{"formula": "Ti3Ta2Ga2C4", "sg": "R-3m", "xc": "r²SCAN", "formation energy per atom [eV/atom]": -0.78}
{"formula": "CdTe: CdTe with 1 As and 3 Se added, and 3 Te removed, in charge state +1, structure 83945c", "xc": "PBEsol", "E − E_initial [eV]": 0.16}
{"formula": "RbScTe2", "sg": "R-3m", "xc": "r2SCAN+rVV10", "atomic volume [Å³/atom]": 33.6}
{"formula": "Cu5NaS3", "sg": "P6_322", "xc": "r²SCAN", "formation energy per atom [eV/atom]": -0.45}
{"formula": "B3 beryllium sulphide", "experiment": "band gap 5.5 eV", "xc": "HSE", "calculated energy band gap [eV]": 4.07}
{"formula": "LaPtSr", "sg": "Cmcm", "xc": "GGA-PBE", "atomic volume [Å³/atom]": 34.7}
{"formula": "H–Si(NH)–CH2–Si–OH dimer system subjected to +0.5% applied strain", "xc": "r2SCAN ΔSCF with a full core hole", "shift of the nitrogen 1s core level [eV]": -1.07, "Si 2p CLS (right atom) [eV]": 1.20}
{"formula": "ordered Mg0.6Zn0.4F2", "sg": "C2/m", "xc": "r²SCAN", "net spin moment [μB per atom]": 0.00}